First-principles data

Formula & Symmetry & System & Theory & Result \\
\hline
YSc5Pd6 & P4/mmm & (216) surface & r2SCAN meta-GGA & work function φ 3.3 eV \\
hexagonal Hf5Pb3B & P6_3/mcm & - & r2SCAN meta-GGA & bulk modulus B 112 GPa \\
hexagonal Cu2HfGa & P6_3/mmc & - & r2SCAN meta-GGA & transport spin polarization (negative if minority spins dominate) 0.00 %; minimum plasma frequency over all directions 3.77 eV; intraband plasma frequency maximised over crystal directions 4.12 eV; bulk resistivity times mean free path, ρ0λ 16.0 10⁻¹⁶ Ω m²; ρλ figure of merit along the optimum axis 14.5 10⁻¹⁶ Ω m²; resistivity scaling figure of merit ρ0 × λ (worst axis) 16.8 10⁻¹⁶ Ω m² \\
Mg7HgZn56O64 & Cm & - & r2SCAN meta-GGA & E_form -1.7 eV atom⁻¹ \\